Calculated properties

Janus SSeSn, atomically thin sheet, 2 monolayers by DFT-LDA (remark: doubtful) -> conduction band minimum below the vacuum level 5.3 eV